Simulation summary

At the ωB97M-V/SMD//B3LYP-D4 level, the second transition state for Si–Sn bond cleavage in Si(OH)3-SnH3 (SiGeSn cluster model) by HF in aqueous solution (3 further explicit waters, etchant at 1 mol/L, associative path; at this point: Si-Sn breaks) shows a Si-Sn Wiberg bond order (bond to the leaving group) of 0.42, an intrinsic atomic orbital charge on the central Si of 1.82 e and an intrinsic atomic orbital charge on the leaving Sn of -0.04 e. At the ωB97M-V/SMD//B3LYP-D4 level, the first transition state in the aqueous oxidation of the Si-Sn bond of Si(OH)3-SnH3 (a cluster model of SiGeSn) by peracetic acid (3 further explicit waters, etchant at 1 mol/L, multistep oxidation; at this point: Si-O forms) shows a Si-Sn Wiberg bond order (bond to the leaving group) of 0.83, an intrinsic atomic orbital charge on the central Si of 1.52 e, an intrinsic atomic orbital charge on the leaving Sn of 0.32 e and a Si-O Wiberg bond order (forming bond) of 0.22.